orthorhombic MoPt (Amm2, no. 38) by r²SCAN -> real part ε_1 of the complex permittivity for 633 nm light 7.2, imaginary part of the dielectric constant at a wavelength of 633 nm 39
Y5Pd4Si6 (Immm) by r²SCAN -> real part ε_1 of the complex permittivity for 633 nm light 7.7, imaginary part of the dielectric constant at a wavelength of 633 nm 17
BaZnGa2Ge (Imm2) by r²SCAN -> real part ε_1 of the complex permittivity for 633 nm light 5.1, imaginary part of the dielectric constant at a wavelength of 633 nm 24
orthorhombic Y2Pd5Ga4 (Fmmm, no. 69) by r²SCAN -> real part ε_1 of the complex permittivity for 633 nm light -5.4, imaginary part of the dielectric constant at a wavelength of 633 nm 12
tetragonal Sr2AgAu4Zn3 (P-4m2, no. 115) by r²SCAN -> real part ε_1 of the complex permittivity for 633 nm light -13, imaginary part of the dielectric constant at a wavelength of 633 nm 15
tetragonal Y5CS4 (I4/mmm, no. 139) by r²SCAN -> real part ε_1 of the complex permittivity for 633 nm light 0.43, imaginary part of the dielectric constant at a wavelength of 633 nm 5.4
tetragonal Ta3Mn2 (P4/mmm, no. 123) by r²SCAN -> real part ε_1 of the complex permittivity for 633 nm light 11, imaginary part of the dielectric constant at a wavelength of 633 nm 31
orthorhombic CaMgNi (Pnma, no. 62) by r²SCAN -> real part ε_1 of the complex permittivity for 633 nm light -9.6, imaginary part of the dielectric constant at a wavelength of 633 nm 18